Q: What does r2SCAN give for Mg dopant at the fcc-Cu Σ7(111) twist GB (substituting on the most compressed Cu site, one solute atom per 1.16 nm²) (remark: this method missed its lab check)?
A: The energy change on moving the solute from a substitutional site in bulk Cu to the segregation site is 0.02 eV.